{"compound": "orthorhombic HoAlO3", "method": "r2SCAN", "remark": "4f levels left out", "first-order pressure coefficient of the electronic gap [meV/GPa]": 9.6, "theoretical dE_g/d ln V [eV]": -2.07, "bulk modulus (K) [GPa]": 216}
{"compound": "AgInSe2", "space_group": "Pna21", "experimental value": "AgInSe2 (I-42d): pressure slope of the gap 27 meV/GPa (300 K, absorption); AgInSe2 (chalcopyrite, I-42d): bulk modulus 42 GPa", "method": "r²SCAN+rVV10", "first-order pressure coefficient of the electronic gap [meV/GPa]": 19.9, "theoretical dE_g/d ln V [eV]": -1.05, "theoretical rate of change of the minimum vertical gap with the natural logarithm of volume [eV]": -1.05, "bulk modulus (K) [GPa]": 53.0}
{"compound": "BaSrPdO3", "space_group": "Imm2", "method": "r2SCAN", "first-order pressure coefficient of the electronic gap [meV/GPa]": 6.1, "theoretical dE_g/d ln V [eV]": -0.60, "theoretical rate of change of the minimum vertical gap with the natural logarithm of volume [eV]": -1.83, "bulk modulus (K) [GPa]": 99.2}
{"compound": "CaSF", "space_group": "I4/mmm", "method": "r2SCAN", "first-order pressure coefficient of the electronic gap [meV/GPa]": 27.6, "theoretical dE_g/d ln V [eV]": -1.83, "theoretical rate of change of the minimum vertical gap with the natural logarithm of volume [eV]": -1.83, "bulk modulus (K) [GPa]": 66.3}
{"compound": "Co2O3", "space_group": "Pbcn", "method": "r²SCAN+U", "first-order pressure coefficient of the electronic gap [meV/GPa]": 6.6, "theoretical dE_g/d ln V [eV]": -1.84, "theoretical rate of change of the minimum vertical gap with the natural logarithm of volume [eV]": -1.85, "bulk modulus (K) [GPa]": 279}
{"compound": "Cd2Ru2O7", "space_group": "Fd-3m", "method": "r2SCAN", "first-order pressure coefficient of the electronic gap [meV/GPa]": -6.1, "theoretical dE_g/d ln V [eV]": 1.10, "theoretical rate of change of the minimum vertical gap with the natural logarithm of volume [eV]": 1.38, "volume dependence of the magnetic moment, ∂ln m/∂ln V": 0.20, "bulk modulus (K) [GPa]": 181}
{"compound": "K2Zn3(SeO3)4", "space_group": "C2/c", "method": "r2SCAN", "first-order pressure coefficient of the electronic gap [meV/GPa]": -32.0, "theoretical dE_g/d ln V [eV]": 0.98, "theoretical rate of change of the minimum vertical gap with the natural logarithm of volume [eV]": 1.10, "bulk modulus (K) [GPa]": 30.7}
{"compound": "KSrHgBi", "space_group": "F-43m", "method": "r²SCAN+rVV10", "first-order pressure coefficient of the electronic gap [meV/GPa]": 11.5, "theoretical dE_g/d ln V [eV]": -0.31, "theoretical rate of change of the minimum vertical gap with the natural logarithm of volume [eV]": -0.34, "bulk modulus (K) [GPa]": 27.0}
{"compound": "MgZn3S4", "space_group": "I-42m", "method": "r2SCAN", "first-order pressure coefficient of the electronic gap [meV/GPa]": 63.3, "theoretical dE_g/d ln V [eV]": -4.65, "theoretical rate of change of the minimum vertical gap with the natural logarithm of volume [eV]": -4.65, "bulk modulus (K) [GPa]": 73.4}
{"compound": "NaZnAsO4", "space_group": "P63", "method": "r2SCAN", "first-order pressure coefficient of the electronic gap [meV/GPa]": 20.1, "theoretical dE_g/d ln V [eV]": -0.81, "theoretical rate of change of the minimum vertical gap with the natural logarithm of volume [eV]": -0.81, "bulk modulus (K) [GPa]": 40.4}
{"compound": "LuScO3", "space_group": "P63cm", "method": "r2SCAN", "first-order pressure coefficient of the electronic gap [meV/GPa]": -3.1, "theoretical dE_g/d ln V [eV]": 0.52, "theoretical rate of change of the minimum vertical gap with the natural logarithm of volume [eV]": 0.52, "bulk modulus (K) [GPa]": 168}
{"compound": "C14H12O8S4", "space_group": "P-1", "method": "r²SCAN+rVV10", "first-order pressure coefficient of the electronic gap [meV/GPa]": -128, "theoretical dE_g/d ln V [eV]": 1.51, "theoretical rate of change of the minimum vertical gap with the natural logarithm of volume [eV]": 1.32, "bulk modulus (K) [GPa]": 11.8}
{"compound": "Pb(AsF6)F", "space_group": "P-1", "method": "r²SCAN+rVV10", "first-order pressure coefficient of the electronic gap [meV/GPa]": -65.8, "theoretical dE_g/d ln V [eV]": 2.63, "theoretical rate of change of the minimum vertical gap with the natural logarithm of volume [eV]": 2.51, "bulk modulus (K) [GPa]": 39.9}
{"compound": "Nb3O5", "space_group": "Cc", "method": "r2SCAN", "first-order pressure coefficient of the electronic gap [meV/GPa]": -45.8, "theoretical dE_g/d ln V [eV]": 7.55, "theoretical rate of change of the minimum vertical gap with the natural logarithm of volume [eV]": 6.14, "volume dependence of the magnetic moment, ∂ln m/∂ln V": 2.20, "bulk modulus (K) [GPa]": 165}
{"compound": "Na3Br2Cl", "space_group": "Immm", "method": "r²SCAN+rVV10", "first-order pressure coefficient of the electronic gap [meV/GPa]": 139, "theoretical dE_g/d ln V [eV]": -3.57, "theoretical rate of change of the minimum vertical gap with the natural logarithm of volume [eV]": -3.57, "bulk modulus (K) [GPa]": 25.7}
{"compound": "Cr2Ti2O7", "space_group": "C2/m", "method": "r²SCAN+U", "first-order pressure coefficient of the electronic gap [meV/GPa]": -0.9, "theoretical dE_g/d ln V [eV]": 0.14, "volume dependence of the magnetic moment, ∂ln m/∂ln V": 0.23, "bulk modulus (K) [GPa]": 156}
{"compound": "SrZn(OH)4·H2O", "space_group": "P-1", "method": "r2SCAN", "first-order pressure coefficient of the electronic gap [meV/GPa]": 46.8, "theoretical dE_g/d ln V [eV]": -1.72, "theoretical rate of change of the minimum vertical gap with the natural logarithm of volume [eV]": -1.62, "bulk modulus (K) [GPa]": 36.7}
{"compound": "BaWN3", "space_group": "C2/m", "method": "r2SCAN", "first-order pressure coefficient of the electronic gap [meV/GPa]": 5.2, "theoretical dE_g/d ln V [eV]": -0.58, "theoretical rate of change of the minimum vertical gap with the natural logarithm of volume [eV]": -0.24, "bulk modulus (K) [GPa]": 112}
{"compound": "Cu(NH3)2Cl2", "space_group": "Cmcm", "method": "r²SCAN+rVV10", "first-order pressure coefficient of the electronic gap [meV/GPa]": -77.1, "theoretical dE_g/d ln V [eV]": 1.93, "theoretical rate of change of the minimum vertical gap with the natural logarithm of volume [eV]": 0.97, "volume dependence of the magnetic moment, ∂ln m/∂ln V": 0.18, "bulk modulus (K) [GPa]": 25.0}
{"compound": "Tb7PtI12", "space_group": "R-3", "method": "r²SCAN+rVV10", "remark": "4f levels left out; 4f moments left out", "first-order pressure coefficient of the electronic gap [meV/GPa]": -74.6, "theoretical dE_g/d ln V [eV]": 1.83, "theoretical rate of change of the minimum vertical gap with the natural logarithm of volume [eV]": -0.38, "volume dependence of the magnetic moment, ∂ln m/∂ln V": 0.45, "bulk modulus (K) [GPa]": 24.5}
{"compound": "KSmF4", "space_group": "Pnma", "method": "r2SCAN", "remark": "4f levels left out", "first-order pressure coefficient of the electronic gap [meV/GPa]": 104, "theoretical dE_g/d ln V [eV]": -7.04, "theoretical rate of change of the minimum vertical gap with the natural logarithm of volume [eV]": -6.67, "bulk modulus (K) [GPa]": 67.8}
{"compound": "RbH2PO4", "space_group": "I-42d", "method": "r2SCAN", "first-order pressure coefficient of the electronic gap [meV/GPa]": 141, "theoretical dE_g/d ln V [eV]": -4.45, "theoretical rate of change of the minimum vertical gap with the natural logarithm of volume [eV]": -4.77, "bulk modulus (K) [GPa]": 31.5}
{"compound": "Mg2GeO4", "space_group": "Fddd", "experimental value": "Mg2GeO4 (olivine, Pnma): bulk modulus 120 GPa (single crystal, 298 K, adiabatic)", "method": "r2SCAN", "first-order pressure coefficient of the electronic gap [meV/GPa]": 30.4, "theoretical dE_g/d ln V [eV]": -3.62, "theoretical rate of change of the minimum vertical gap with the natural logarithm of volume [eV]": -3.17, "bulk modulus (K) [GPa]": 119}
{"compound": "trirutile-type Li2MoF6", "space_group": "P42/mnm", "method": "r²SCAN+U", "first-order pressure coefficient of the electronic gap [meV/GPa]": -7.8, "theoretical dE_g/d ln V [eV]": 0.44, "theoretical rate of change of the minimum vertical gap with the natural logarithm of volume [eV]": -0.07, "volume dependence of the magnetic moment, ∂ln m/∂ln V": 0.02, "bulk modulus (K) [GPa]": 56.8}